Calculated properties

Calculations on La₄S₅O (space group Cm) (biaxially strained by -3.6% in the (001) plane) with DFT (PBE) yield a V/N of 25.0 Å3/atom.
Calculations on a 2D form of FeTe (using the FeSe cell parameters) with DFT (PBE) yield a magnetization M of 0.95 μB per atom.
Calculations on Fe2PtPd (space group I4/mmm) with PET-OMat-S (machine-learned potential) yield a ΔEf of -0.15 eV/atom.
Calculations on Au₃InSn₄ (space group P3̄m1) (biaxially strained by -1.5% in the (112̄0) plane) with DFT (PBEsol) yield a calculated bandgap energy of 0.00 eV.